Calculated properties

Formula  Symmetry  System  Method  Remark  Result
ScSbSe2Te  -  sheet, +2% biaxial strain in its plane  DFT (LDA)  -  E_strain 5.698 meV per atom; mean in-plane stress (σxx + σyy)/2 (negative in compression) 1.749 N/m
CdLaLiP₂  #47  2.5 GPa  DFT (PBEsol)  doubtful  D(E) averaged from about 0.2 eV below to about 0.2 eV above EF 0.212 states/eV per atom
CuTh₂  #140  -  DFT (LDA)  -  D(E) averaged from about 0.2 eV below to about 0.2 eV above EF 1.170 states/eV per atom
B₇CCrV  #6  +2.25% biaxial strain parallel to (001)  DFT (r2SCAN)  -  D(E) averaged from about 0.2 eV below to about 0.2 eV above EF 0.134 states/eV per atom
CNTi₄  #119  +2% [100] uniaxial strain  PET-MAD-S 1.6 (machine-learned potential)  -  volume 13.1 Å3/atom
ordered Cd₀.₅Hg₀.₅Te  #156  -  r2SCAN+D3(BJ)  doubtful: it includes the strain energy of another functional's geometry  E_form -0.34 eV per atom
CdCuO₄Pb₂  #123  -  r2SCAN+SOC  -  D(E) averaged from about 0.2 eV below to about 0.2 eV above EF 0.102 states/eV per atom
ordered Ga₀.₇₅Al₀.₂₅As  #156  -  GFN1-xTB (tight binding)  -  volume 23.4 Å3/atom
B3N2P  Imm2  +1.6% uniaxial strain along [100]  DFT (LDA)  -  electron effective mass 0.30 mₑ
L1₁-ordered CuPt  -  -  rVV10  -  D(E) averaged from about 0.2 eV below to about 0.2 eV above EF 0.457 states/eV per atom; average band velocity magnitude at EF 7.050 10⁵ m/s
CoHfNiSi₂  #22  I4̄m2-type ordering  DFT (r2SCAN)  -  D(E) averaged from about 0.4 eV below to about 0.4 eV above EF 0.412 states/eV per atom; near-EF spin polarization 4.51 %; maximum local spin moment 0.839 Bohr magnetons
ordered Ge₁.₅Si₁.₅N₄  #146  -2.4% biaxial strain parallel to (101̄0)  revPBE+D3(BJ)  -  computed lowest direct bandgap 3.388 eV